First-principles data

RPBE ΔSCF on r2SCAN+rVV10 geometries predicts that a surface Mo atom (bonded to O and 10 Mo, and to F of the adsorbate; 1.1 Å below the adsorbate-free surface's top heavy atom; one of 4 alike) beside the adsorbed product of the step WF6 → WF5* + F* on O(2×1)/Mo(110) with threefold-hollow adsorption at θ_O = 0.5 (surface coverage 0.89 nm⁻²) (remark: its lab check passed, but had no case like this; the product may have lower forms) has a Mo 3d5/2 binding energy (referenced to the Fermi level, calibrated to one measured line) of 228.06 eV and a binding energy offset of the molybdenum 3d5/2 photoemission peak from the substrate's own peak of 0.16 eV.